r2SCAN+rVV10 shifted to the HSE06 gap predicts that C10H8Ag3ClN2O4S2 (C2/c) has a direct optical absorption onset E_onset at 1 μm⁻¹ of 3.21 eV, a calculated optical absorption onset relative to E_g of 0.09 eV, a direct optical absorption onset E_onset at 10 μm⁻¹ of 3.82 eV, an α at 589 nm (direct transitions only) of 0.00 per μm and an ideal PCE at 0.5 μm absorber thickness (direct transitions only) of 2.7 %.
DFT-HSE06 predicts that Fr2MnBr4 (No. 11) has a maximum absolute local magnetic moment on Mn (atomic-sphere integration) of 4.40 μ_B.
DFT-HSE06 gives Rb2Cu3FeF12 (C2/m) a calculated band gap in one spin channel of 4.22 eV.
r2SCAN+rVV10 predicts that K2AgAlAs2 (No. 72) has a ⟨V_Bader⟩(K) of 22.1 Å3, a ⟨V_Bader⟩(Ag) of 21.1 Å3, a ⟨V_Bader⟩(Al) of 7.4 Å3 and a ⟨V_Bader⟩(As) of 37.7 Å3.
DFT-r2SCAN gives Zr2PdPtGa2 (No. 187) a zirconium 4d density of states at the Fermi energy per eV per zirconium atom of 0.59, a palladium 4d density of states at the Fermi energy per eV per palladium atom of 0.20, a platinum 5d density of states at the Fermi energy per eV per platinum atom of 0.21, a gallium 4s density of states at the Fermi energy per eV per gallium atom of 0.024 and a gallium 4p density of states at the Fermi energy per eV per gallium atom of 0.27.
r2SCAN + spin-orbit coupling gives Rb2InBr5 (No. 107) a SOC-induced valence-band spin splitting of 63 meV and a spin splitting of the conduction band of 0.00 meV.
DFT-r2SCAN gives MoRu4Ga3 (No. 139) a molybdenum 4d density of states at the Fermi energy per eV per molybdenum atom of 0.31, a ruthenium 4d density of states at the Fermi energy per eV per ruthenium atom of 0.37, a gallium 4s density of states at the Fermi energy per eV per gallium atom of 0.006 and a gallium 4p density of states at the Fermi energy per eV per gallium atom of 0.064.
DFT-r2SCAN predicts that NbAgZn2 (No. 123) has a bulk modulus B_0 of 130 GPa.
DFT-r2SCAN predicts that BaYSn (No. 129) has a n(Ba 5p) per atom summed over filled states of 6.0, a band center ε_5p − E_F of occupied Ba states of -14.36 eV, a n(Y 4d) per atom summed over filled states of 2.0, a band center ε_4d − E_F of occupied Y states of -1.45 eV, a n(Sn 5s) per atom summed over filled states of 1.5 and a band center ε_5s − E_F of occupied Sn states of -7.04 eV.
DFT-r2SCAN gives Y4InSnN2 (No. 187) a density of states at the Fermi level with spin-orbit coupling of 0.43 per eV per atom.
r2SCAN+U predicts that MgV2O4 (P1) has a modulus of rigidity of 69.7 GPa, a Young's modulus of elasticity of 185 GPa, a Poisson's ratio (μ) of 0.33, a theoretical density of 4.22 g/cm^3, a K of 177 GPa and a universal anisotropy index A^U of 0.44. Experiment gives MgV2O4 (spinel, Fd-3m) a density of 4.246 g/cm³ (X-ray density).
DFT-HSE06 gives Ca2BrCl3 (No. 166) a calculated E_gap of 6.21 eV.
r2SCAN+rVV10 gives C14H13N3O2S (No. 2) a volume per atom of 9.4 A^3/atom.
DFT-r2SCAN gives Y3Ru2Ga4 (No. 12) an elastic modulus c11 of 146 GPa, an elastic modulus c12 of 76.2 GPa, an elastic modulus c13 of 53.0 GPa, an elastic modulus c22 of 202 GPa, an elastic modulus c23 of 80.5 GPa and an elastic modulus c33 of 167 GPa.
DFT-r2SCAN predicts that CaRu2GeC (No. 63) has a n(Ru 4d) per atom summed over filled states of 7.4, a band center ε_4d − E_F of occupied Ru states of -2.79 eV, a n(Ge 4s) per atom summed over filled states of 1.4, a band center ε_4s − E_F of occupied Ge states of -9.39 eV, a n(Ge 4p) per atom summed over filled states of 3.0 and a band center ε_4p − E_F of occupied Ge states of -3.45 eV.
DFT-r2SCAN gives Cu2Au3 (No. 139) an ε_1 at 633 nm of -9.4 and an imaginary dielectric function ε_2(633 nm) of 7.1.
DFT-r2SCAN gives BaPt2O6 (No. 162) a fractional change in magnetic moment per fractional change in volume of 0.33 and a K of 89.7 GPa.
DFT-HSE06 gives Sn3Se3S (No. 11) a calculated E_gap of 0.11 eV.
r2SCAN+rVV10 gives PdSe2 (No. 14) a bulk modulus B_0 of 42 GPa.
DFT-r2SCAN gives YFeSn3 (Cmmm) a n(Y 4d) per atom summed over filled states of 2.1, a band center ε_4d − E_F of occupied Y states of -2.30 eV, a n(Fe 3d) per atom summed over filled states of 6.9, a band center ε_3d − E_F of occupied Fe states of -2.33 eV, a n(Sn 5s) per atom summed over filled states of 1.4 and a band center ε_5s − E_F of occupied Sn states of -7.83 eV.
DFT-r2SCAN gives Ti6Fe5Ru (No. 71) a modulus of rigidity of 116 GPa, a Young's modulus of elasticity of 293 GPa, a Poisson's ratio (μ) of 0.27, a theoretical density of 7.11 g/cm^3, a K of 209 GPa and a universal anisotropy index A^U of 0.39.
r2SCAN+U+rVV10 gives C6H10BaNiO11 (No. 9) a ⟨q_Bader⟩(Ba) of 1.70 e, a ⟨q_Bader⟩(Ni) of 1.40 e, a ⟨q_Bader⟩(H) of 0.41 e, a ⟨q_Bader⟩(C) of 1.14 e and a ⟨q_Bader⟩(O) of -1.28 e.
r2SCAN+rVV10 predicts that AlSbSe4 (No. 12) has a Drude plasma frequency of 1.85 eV, an rms band velocity at the Fermi level of 3.17 ×10⁵ m/s, a ρ_0 × λ of 54.4 ×10⁻¹⁶ Ω m², an ω_p,min of 1.50 eV, a maximum plasma frequency of 2.31 eV and a ρ × λ (best axis) of 39.6 ×10⁻¹⁶ Ω m².
DFT-HSE06 gives Ba(OH)Br·2H2O (P4/nmm) a calculated minimum direct energy gap of 6.32 eV and a calculated SOC-corrected band gap of 6.26 eV.